When SrMnSi [P4/nmm] is calculated with r2SCAN+rVV10, the shear modulus is 37 GPa and the modulus of elasticity in tension is 90 GPa.

We ran DFT-r2SCAN on HfLi2O3 [C2/c] and found that its shear modulus is 69 GPa and its modulus of elasticity in tension is 173 GPa.

We ran DFT-r2SCAN on AlTi6Ge [P-6m2] and found that its shear modulus is 39 GPa and its modulus of elasticity in tension is 105 GPa.

When Bi24O37 [P1] is calculated with DFT-r2SCAN, the shear modulus is 32 GPa and the modulus of elasticity in tension is 76 GPa.

We ran DFT-r2SCAN on TiAuAl2 [P4/mmm] and found that its shear modulus is 76 GPa and its modulus of elasticity in tension is 192 GPa.

When AlPd2La2 [Immm] is calculated with DFT-r2SCAN, the shear modulus is 25 GPa and the modulus of elasticity in tension is 69 GPa.

When layered perovskite IrSr2O4 is calculated with DFT-r2SCAN, the shear modulus is 54 GPa and the modulus of elasticity in tension is 143 GPa.

We ran DFT-r2SCAN on BiY2Ba2RaLi3O9 [C222_1] and found that its shear modulus is 42 GPa and its modulus of elasticity in tension is 109 GPa.